According to HSE06 hybrid DFT, an O vacancy near the interface of amorphous Al2O3 on amorphous SiO2 (5.2 Å into the amorphous Al2O3 from interface 1, at a site bonded to 4 Al) (remark: one site in one model; this method missed its lab check) has an isotropic 27Al hyperfine parameter at the most spin-polarized atom in charge state -1 of 310.8 MHz.